First-principles data

NbPS [#71] / r2SCAN / ħω_p (r²SCAN): 2.75 eV / line resistivity at 8 nm linewidth and 300 K (square cross-section, r2SCAN): 89.1 μΩ-cm / Ziman resistivity ρe-ph at T = 77 K (r²SCAN): 12.74 μΩ-cm / r2SCAN Drude scattering time τ at 300 K: 6.9 fs / phonon-limited temperature coefficient of resistivity α (300 K): 0.381 % per K / r2SCAN electrical resistivity anisotropy ratio (max/min): 2.15
Zr8C2N3 [#12] / r2SCAN / ħω_p (r²SCAN): 2.80 eV / line resistivity at 8 nm linewidth and 300 K (square cross-section, r2SCAN): 75.4 μΩ-cm / Ziman resistivity ρe-ph at T = 77 K (r²SCAN): 7.07 μΩ-cm / r2SCAN Drude scattering time τ at 300 K: 9.6 fs / phonon-limited temperature coefficient of resistivity α (300 K): 0.412 % per K / r2SCAN electrical resistivity anisotropy ratio (max/min): 1.32
Th3Cd2C [Cmmm] / r2SCAN / ħω_p (r²SCAN): 3.61 eV / line resistivity at 8 nm linewidth and 300 K (square cross-section, r2SCAN): 47.2 μΩ-cm / Ziman resistivity ρe-ph at T = 77 K (r²SCAN): 11.49 μΩ-cm / r2SCAN Drude scattering time τ at 300 K: 7.0 fs / phonon-limited temperature coefficient of resistivity α (300 K): 0.350 % per K / r2SCAN electrical resistivity anisotropy ratio (max/min): 1.97
Hf3SiN [#63] / the bands' velocities (r2SCAN, with PBEsol's spin-orbit correction) / ħω_p (r²SCAN): 3.40 eV
ThTl3 [#221] / the bands' velocities (r2SCAN, with PBEsol's spin-orbit correction) / ħω_p (r²SCAN): 5.73 eV
Zr6ZnSn [#200] / the bands' velocities (r2SCAN, with PBEsol's spin-orbit correction) / ħω_p (r²SCAN): 3.37 eV
Zr2SnC MAX phase [P63/mmc] / r2SCAN / ħω_p (r²SCAN): 4.94 eV / line resistivity at 8 nm linewidth and 300 K (square cross-section, r2SCAN): 25.7 μΩ-cm / Ziman resistivity ρe-ph at T = 77 K (r²SCAN): 2.54 μΩ-cm / r2SCAN Drude scattering time τ at 300 K: 11.7 fs / temperature coefficient of the phonon-limited resistivity at 300 K in r2SCAN: 0.385 % per K / r2SCAN electrical resistivity anisotropy ratio (max/min): 2.10
ReSi [#198] / the bands' velocities (r2SCAN, with PBEsol's spin-orbit correction) / ħω_p (r²SCAN): 3.31 eV
Tb5As4S [I4/m] / r2SCAN / ħω_p (r²SCAN): 3.57 eV / line resistivity at 8 nm linewidth and 300 K (square cross-section, r2SCAN): 41.0 μΩ-cm / Ziman resistivity ρe-ph at T = 77 K (r²SCAN): 2.93 μΩ-cm / r2SCAN Drude scattering time τ at 300 K: 19.8 fs / temperature coefficient of the phonon-limited resistivity at 300 K in r2SCAN: 0.363 % per K / r2SCAN electrical resistivity anisotropy ratio (max/min): 1.05
BaRh5As3 [#63] / r2SCAN / ħω_p (r²SCAN): 1.96 eV / line resistivity at 8 nm linewidth and 300 K (square cross-section, r2SCAN): 106.9 μΩ-cm / Ziman resistivity ρe-ph at T = 77 K (r²SCAN): 18.51 μΩ-cm / r2SCAN Drude scattering time τ at 300 K: 11.9 fs / temperature coefficient of the phonon-limited resistivity at 300 K in r2SCAN: 0.357 % per K / r2SCAN electrical resistivity anisotropy ratio (max/min): 1.50
ζ-Ta4C3 [R-3m] / r2SCAN / ħω_p (r²SCAN): 3.99 eV / line resistivity at 8 nm linewidth and 300 K (square cross-section, r2SCAN): 38.4 μΩ-cm / Ziman resistivity ρe-ph at T = 77 K (r²SCAN): 2.88 μΩ-cm / r2SCAN Drude scattering time τ at 300 K: 13.7 fs / temperature coefficient of the phonon-limited resistivity at 300 K in r2SCAN: 0.416 % per K / r2SCAN electrical resistivity anisotropy ratio (max/min): 1.73
Nb4SiC3 MAX phase / r2SCAN / ħω_p (r²SCAN): 4.19 eV / line resistivity at 8 nm linewidth and 300 K (square cross-section, r2SCAN): 45.1 μΩ-cm / Ziman resistivity ρe-ph at T = 77 K (r²SCAN): 5.72 μΩ-cm / r2SCAN Drude scattering time τ at 300 K: 5.5 fs / temperature coefficient of the phonon-limited resistivity at 300 K in r2SCAN: 0.415 % per K / r2SCAN electrical resistivity anisotropy ratio (max/min): 1.68
Sc5Sn4 [Cmce] / r2SCAN / ħω_p (r²SCAN): 2.51 eV / line resistivity at 8 nm linewidth and 300 K (square cross-section, r2SCAN): 50.1 μΩ-cm / Ziman resistivity ρe-ph at T = 77 K (r²SCAN): 6.93 μΩ-cm / r2SCAN Drude scattering time τ at 300 K: 17.9 fs / temperature coefficient of the phonon-limited resistivity at 300 K in r2SCAN: 0.361 % per K / resistivity anisotropy ρ_max/ρ_min: 3.55
Zr8C3N4 [#12] / r2SCAN / ħω_p (r²SCAN): 3.64 eV / line resistivity at 8 nm linewidth and 300 K (square cross-section, r2SCAN): 39.3 μΩ-cm / Ziman resistivity ρe-ph at T = 77 K (r²SCAN): 1.62 μΩ-cm / r2SCAN Drude scattering time τ at 300 K: 15.8 fs / temperature coefficient of the phonon-limited resistivity at 300 K in r2SCAN: 0.468 % per K / r2SCAN electrical resistivity anisotropy ratio (max/min): 1.28
Th2NiC2 [#139] / r2SCAN / ħω_p (r²SCAN): 2.42 eV / line resistivity at 8 nm linewidth and 300 K (square cross-section, r2SCAN): 48.0 μΩ-cm / Ziman resistivity ρe-ph at T = 77 K (r²SCAN): 2.63 μΩ-cm / r2SCAN Drude scattering time τ at 300 K: 29.5 fs / phonon-limited temperature coefficient of resistivity α (300 K): 0.444 % per K / r2SCAN electrical resistivity anisotropy ratio (max/min): 1.62
MgHfB4 [#191] / r2SCAN / ħω_p (r²SCAN): 4.88 eV / line resistivity at 8 nm linewidth and 300 K (square cross-section, r2SCAN): 22.1 μΩ-cm / Ziman resistivity ρe-ph at T = 77 K (r²SCAN): 0.46 μΩ-cm / r2SCAN Drude scattering time τ at 300 K: 28.2 fs / temperature coefficient of the phonon-limited resistivity at 300 K in r2SCAN: 0.549 % per K / r2SCAN electrical resistivity anisotropy ratio (max/min): 1.21